Simulation summary

According to a mean-field microkinetic model on optB88-vdW//rev-vdW-DF2 (worse than guessing on published processes), thermal ALD of Mo5Si3 on Si-terminated Mo5Si3(110) from MoBr4, then SiH3Cl (doses: 10 Pa for 2 s then 100 Pa for 10 s, with 5 s purges) (remark: this model missed its lab check; growth from the precursor alone may be false; some by-products' volatility is assumed; no growth of Mo5Si3; that may be false, as this functional puts deposition too far uphill) has a net Mo GPC at 200 °C of 0.00 atoms/nm², a net Si GPC at 200 °C of 0.00 atoms/nm², a net Mo GPC at 300 °C of 0.00 atoms/nm² and a net Si GPC at 300 °C of 0.00 atoms/nm². At the r²SCAN ΔSCF on r²SCAN+rVV10 geometries level, a C atom (in C3H11AlN; bonded to 3 H and N; one of 3 alike) of reacted AlH3(NMe3) (split into C3H11AlN (on Mo) and H (on Mo)) on uncovered (110) face of molybdenum (at a coverage of 0.89/nm²) (remark: not checked against measurements; other products may be lower; the hole is probably overscreened in this small cell; a charge-transfer final state, so the main line may lie higher) shows a core-level C 1s binding-energy shift (relative to C bonded to 3 H and N in gaseous AlH3(NMe3), after adding the adsorbate-free surface's work function) of 0.06 eV and a final-state (screening) part of the C 1s shift (relative to C bonded to 3 H and N in gaseous AlH3(NMe3), after adding the adsorbate-free surface's work function) of -1.61 eV. At the r²SCAN+rVV10 level, a wurtzite AlN(0001) slab between two RuAl(110) contacts held at equal potential (8 cation planes thick, CsCl-type RuAl strained to fit the film, abrupt single-domain model, polarized from bottom to top, with one N moved from the film's outermost layer into the electrode at the bottom interface, one per 83 Å², neutral cell, planes counted from the interface that the polarization points away from) (remark: not checked against measurements; the electrode is strained by up to 6.2%) shows a defect-induced Δ(E_band − EF) in cation plane 7 of -0.01 eV and a defect-induced Δ(E_band − EF) in cation plane 8 of -0.01 eV. At the ωB97M-V/SMD//B3LYP-D4 level, the first transition state in the aqueous cleavage of the Si-Si bond of Si(SiH3)(OH)2-SiH3 (a cluster model of silicon) by OH⁻ (1 further explicit water, etchant at 1 mol/L, associative path; at this point: Si-O forms and 2 H transfers) shows a Wiberg index of the scissile Si–Si bond to the leaving group of 0.91, an intrinsic atomic orbital partial charge on the central silicon atom of 1.10 e, a charge of the departing Si atom in the intrinsic atomic orbital basis of 0.30 e and a Si-O Wiberg bond order (forming bond) of 0.10. At the LAK on r²SCAN geometries level, an O atom (bonded to 2 In and 2 Zn; 2.70 Å from the defect) at interstitial H (charge -1; as H on metal; nearest metals In at 1.8 Å, In at 2.2 Å, Zn at 2.4 Å, Ga at 3.1 Å and Ga at 3.3 Å) in amorphous form of InGaZnO4 (remark: such values missed their lab check; a learned potential made the glass; usually not the lowest form at this charge; includes a lasting rearrangement of the glass) shows a ¹⁷O C_Q of 1.49 MHz. At the r²SCAN+rVV10 level, a 3-atom Rh cluster on bare monoclinic ZrO2(-111) (lowest flat-lying form) shows a minimum Rh–Rh distance within the cluster of 2.55 Å, a shortest distance to a surface O atom of 2.02 Å, a Bader net charge on the supported cluster (positive = electron-deficient) of 0.07 e, a net spin magnetisation of the cluster by Hirshfeld partitioning of 2.7 Bohr magnetons and an adhesion energy relative to the free cluster frozen in its supported geometry (positive = bound) of 5.16 eV. According to r²SCAN molecular dynamics, one impact of a neutral 25 eV Ne atom on W(110) without adsorbates (projectile launched perpendicular to the surface, aimed to miss top-layer tungsten by 0.87 Å and tungsten 2.1 Å deep by 0.84 Å, 0 K substrate, depths taken from the highest host atom, negative above it) (remark: one trajectory, not a mean) has a projectile dNN (t = 0.8 fs) of 3.82 Å, a projectile dNN (t = 5 fs) of 3.19 Å, a projectile dNN (t = 9.3 fs) of 2.57 Å, a projectile dNN (t = 13.5 fs) of 1.97 Å, a projectile dNN (t = 18.3 fs) of 1.46 Å and a projectile dNN (t = 20.5 fs) of 1.41 Å. According to ωB97M-V/SMD//B3LYP-D4, the first intermediate in the aqueous cleavage of the Zr-O bond of Zr(OH)3-OZr(OH)3 (a cluster model of ZrO2) by two HF (3 further explicit waters, etchant at 1 mol/L, its parts already together, a path on which the metal first binds the new group; at this point: with the bond whole and a new group other than water on the metal) has a Zr–O(leaving group) Wiberg bond index of 0.89. According to r²SCAN+rVV10 on rescaled rev-vdW-DF2 geometries, Nb on one Si site 0.3 Å below the Si-terminated C49-TiSi2(021) surface (a < c < b axis convention) (remark: the same calculation in rev-vdW-DF2 missed its lab check on pure metals; the real surface would probably be partly covered by its own adatoms) has a formation energy of substitutional Nb on the Si site (referenced to the elemental solids) of 1.44 eV and a segregation energy E_seg with respect to the same type of site at a depth of 5.1 Å (negative if this site is favoured) of -0.78 eV. According to DFT-HSE06, N on O's site next to N on O's site in monoclinic HfO2 (P21/c) (in its lowest form at each charge) (remark: not checked against measurements) has a (+4/+3) charge transition level above the VBM of 1.35 eV. At the binary-encounter-Bethe (BEB) theory on G0W0 levels//ωB97X-D3(BJ) level, gaseous In(NEtMe)3 (name: tris(ethylmethylamido)indium) (remark: not checked against measurements) shows a total electron impact ionisation cross-section at 8 eV of 0.129 Å², a total electron impact ionisation cross-section at 10 eV of 1.29 Å², a total electron impact ionisation cross-section at 12 eV of 2.70 Å², a total electron impact ionisation cross-section at 15 eV of 6.57 Å², a total electron impact ionisation cross-section at 20 eV of 15.2 Å² and a total electron impact ionisation cross-section at 30 eV of 27.6 Å². According to LC-ωPBE-D3(BJ)/SMD//B3LYP-D4, the aqueous cleavage of the Si-O bond of SiF-O at a corner of the cage Si4O6, whose other corners bear H (a cluster model of SiO2) by F⁻ (1 M etchant, 3 more waters treated explicitly, associative channel) (remark: this method missed its lab check; the change with temperature is unreliable) has a log10 of the reaction rate per bond in 1/s from the Eyring equation at 80 °C with 1 M etchant of 5.4. At the DFT-PBEsol level, the band of the Si-O stretch of OH bonded to Si (mixed with the motion of the slab's own bonds; the higher in wavenumber of 2 such; one mode per cell) at the reacting site after the step O-HfI3* + H2S → O-HfI2(SH)* + HI (earlier: HfI4 binds at O-H and loses I as HI) on OH-terminated α-cristobalite SiO2(101) with 4.9 single Si-OH groups per nm² (supercell cross-section 1.6 nm²) (remark: not checked against measurements; the product may have lower forms) shows an IR intensity per cell with the field normal to the surface of 0.2 km/mol. According to ωB97M-V/SMD//B3LYP-D4, the reaction in which H2SO5 oxidises the Ge–Ge bond of the germanium model fragment Ge(GeH3)3-GeH3 in an aqueous medium (+3 explicit H2O, [preassociated etchant] = 1 M, one-step oxidation) (remark: this method missed its lab check; probably too high, as this functional overestimates saddles with a long O-O bond) has a transition-state Gibbs free energy relative to separated reactants, formation of 2 Ge-O bonds with Ge-Ge and O-O cleavage and 2 H transfers at 25 °C of 142.5 kJ mol⁻¹. At the r²SCAN+rVV10//rev-vdW-DF2 level, CH3C(CH2)CH2 on Al/Ru-terminated RuAl(110) (remark: the same calculation in rev-vdW-DF2 missed its lab check; the slab's lower magnetic state isn't used) shows a formation energy relative to CH4(g) and H2(g) of 2.43 eV. At the DFT-r2SCAN level, a substitutional strontium impurity at the aluminum site in aluminum nitride (total magnetic moment 1 μB for q = 0 and 0 μB for q = -1) shows a configuration coordinate displacement ΔQ for the 0/-1 transition of 2.14 amu^½ Å and a largest atomic displacement between the 0 and -1 charge states of 0.17 Å.